crystal & symmetry & case & experimental value & method & remark & result \\
\hline
tetragonal Pb$_2$ZrTiO$_6$ (PZT 50/50) & I4mm & biaxially strained by -1% in the (001) plane & - & DFT (PBEsol) & - & lattice constant a 5.604 Å; lattice constant c 8.449 Å; density 8.128 g/cm³; mean distance to the nearest neighbour 2.034 Å; shortest distance from Zr to its first shell of neighbours 1.926 Å; longest distance from Zr to its first shell of neighbours 2.429 Å \\
orthorhombic HfAg$_5$Sn$_2$ & Pmm2 & - & - & r2SCAN meta-GGA & - & density of states within about 0.2 eV of the Fermi level 0.378 states/eV per atom \\
δ′-niobium nitride & - & uniaxially strained by +2% along [0001] & - & DFT (PBE) & without LO-TO splitting & highest zone-center phonon 615 cm⁻¹ \\
WAl2 & Fm-3m & - & - & SevenNet-l3i5 (machine-learned potential) & - & volume 18.8 Å³ per atom \\
hexagonal Al$_2$SeS & P$\bar{6}$m2 & P$\bar{6}$m2-ordered, unlike-pair fraction 0% & - & PBE+D3(BJ) & - & calculated band gap 1.27 eV \\
cubic perovskite BiAlO3 & Pm-3m & at 8 GPa & - & DFT (PBEsol) & without LO-TO splitting & highest zone-center phonon 756 cm⁻¹ \\
rhombohedral KYS$_2$ & R$\bar{3}$m & - & - & DFT (PBE) & without LO-TO splitting & highest zone-center phonon 264 cm⁻¹ \\
monoclinic Ir$_4$Ni$_4$Ge$_3$Si$_5$ & Pm & - & - & MACE-MPA-0 (machine-learned potential) & - & formation energy -0.49 eV per atom \\
CuBiO2 & Immm & -2.25% biaxial strain in the (010) plane & - & LAK & - & hole mass (harmonic mean over directions) 1.496 m_e; energy relative to the unstrained cell 11.25 meV/atom; mean in-plane stress, positive in tension -4.380 GPa \\
GeSiN2O & P21 & -1.5% biaxial strain in the (010) plane & - & DFT (PBEsol) & - & volume 12.5 Å³ per atom \\
delta-WN & P-6m2 & - & - & PET-MAD-S 1.6 (machine-learned potential) & without LO-TO splitting & highest zone-center phonon 444 cm⁻¹ \\
tetragonal TiCoAl$_2$ & P4/mmm & - & - & DFT (PBE) & - & resistivity times mean free path, ρλ (in the basal plane) 9.846 10⁻¹⁶ Ω m²; resistivity times mean free path, ρλ (along c) 10.23 10⁻¹⁶ Ω m² \\
orthorhombic TaNbSb$_2$ & Imm2 & - & - & PET-MAD-S 1.6+D3(BJ) (machine-learned potential) & - & formation energy -0.10 eV per atom \\
γ-CuI & F-43m & - & electron mass 0.3 m_e (from emission band temperature shift, exciton-electron collision emission) & PBEsol+D3 & - & electron effective mass 0.16 electron masses \\
BaSr2Hf3O9 & P4/mmm & - & - & SevenNet-l3i5 (machine-learned potential) & - & elastic constant C44 80.89 GPa; Poisson's ratio (Hill average) 0.251; longitudinal speed of sound in a polycrystal 6.174 km/s; transverse speed of sound in a polycrystal 3.560 km/s; elastic Debye temperature 483.6 K \\
monoclinic TiVO$_4$ & Cm & uniaxially strained by +3% along [010] & - & DFT (PBE) & - & lattice constant a 12.02 Å; lattice constant b 3.865 Å; lattice constant c 6.485 Å; density 3.739 g/cm³; mean distance to the nearest neighbour 1.843 Å; shortest distance from Ti to its first shell of neighbours 1.774 Å \\
W4S7Te & P3m1 & - & - & GFN1-xTB (tight binding) & - & electron effective mass 0.93 electron masses \\
LiNbO3-type zinc metastannate & R3c & - & band gap 3.4 eV & HSE06 hybrid DFT & - & calculated smallest direct gap 2.999 eV \\
cubic Pb$_2$HfTiO$_6$ & Fm$\bar{3}$m & - & - & r2SCAN meta-GGA & - & hole mass (harmonic mean over directions) 0.477 m_e \\
Ga8SnGeO16 & P-1 & -3% biaxial strain in the (010) plane, other dimensions held & - & r2SCAN meta-GGA & doubtful: two programs disagree under PBEsol & energy relative to the unstrained cell 31.34 meV/atom \\
In2GaAl2As5 & Cm & - & - & DFT (PBEsol) & - & volume 24.8 Å³ per atom \\
orthorhombic Pb$_2$PTaO$_6$ & Amm2 & - & - & r2SCAN meta-GGA & doubtful: it includes the strain energy of another functional's geometry & formation energy -1.97 eV per atom \\
orthorhombic LiAlSn$_2$O$_6$ & Pmm2 & - & - & DFT (PBE) & - & formation energy -1.68 eV per atom \\
triclinic Si$_{11}$GeN$_{16}$ & P1 & - & - & SevenNet-l3i5+D3(BJ) (machine-learned potential) & - & shear modulus (Hill average) 124.0 GPa; Young's modulus (Hill average) 312.9 GPa; Poisson's ratio (Hill average) 0.261; longitudinal speed of sound in a polycrystal 10.66 km/s; transverse speed of sound in a polycrystal 6.056 km/s; elastic Debye temperature 911.9 K \\